DFT results

With rev-vdW-DF2//r²SCAN+rVV10, we obtain for the ligand transfer F* + SiCl2(CH3)2 → Cl* + SiFCl(CH3)2, which hands Cl to a top Pb atom (originally bonded to 7 F) on β-PbF2(111) (1.35 nm² cell) (remark: not checked against measurements) an energy of the most strongly bound state found (relative to the separated reactants) of -0.92 eV.
Calculations on the ligand transfer F* + AlCl3 → Cl* + AlFCl2, which hands Cl to a top In atom (originally bonded to 6 F) on InF3(01-12) (1.17 nm² cell) with ωB97M-V//r²SCAN+rVV10 (remark: not checked against measurements) yield an energy of the most strongly bound state found (relative to the separated reactants) of -3.11 eV and a reaction energy (from the most strongly bound state found to the separated products) of 2.55 eV.